Q: What does HSE06 hybrid DFT give for a tungsten–aluminum defect pair (W(Hf)–Al(Hf)) in monoclinic hafnium dioxide (charge 0, spin 1/2, about C1 symmetry, nucleus: Hf with 7 O at 2.02 to 2.24 Å, 3.38 Å from the atom with the most spin) (remark: hardly checked against measurements for such a metal; the isotropic part lacks core polarization)?
A: The smallest-magnitude principal value of the ¹⁷⁷Hf hyperfine tensor is 28.4 MHz, the principal component of A(¹⁷⁷Hf) with the second-largest magnitude is 29.3 MHz and the largest-magnitude principal value of the ¹⁷⁷Hf hyperfine tensor is 32.0 MHz.